Calculated properties

At the HSE06 level, silver replacing silicon (AgSi) in 3C-silicon carbide (3C polytype, charge 0, spin 3/2, about Td symmetry, nucleus: C with 4 Si at 1.88 to 1.89 Å, 4.78 Å from the atom with the most spin, mean of 12 alike) shows an isotropic HFCC for ¹³C of 4.91 MHz, a ¹³C anisotropic hyperfine parameter b (A∥ = a + 2b) of 1.40 MHz, an integrated spin magnetization in the atom's Voronoi volume of 0.037 electrons, a s contribution to the site's PAW-sphere spin magnetisation of 0.003 electrons and an integrated p spin density inside the atomic PAW sphere of 0.021 electrons. At the r²SCAN on HSE06 geometries level, a substitutional oxygen atom adjacent to a substitutional magnesium atom (OC–MgC) in carbon (Fd-3m) (charge -1, spin 1/2, about Cs symmetry, nucleus: C with 4 C at 1.50 to 1.56 Å, 1.5 Å from the atom with the most spin) (remark: in a test radical the isotropic part was over 25% off the all-electron value) shows an isotropic HFCC for ¹³C of -21.8 MHz and a ¹³C anisotropic hyperfine parameter b (A∥ = a + 2b) of -0.67 MHz.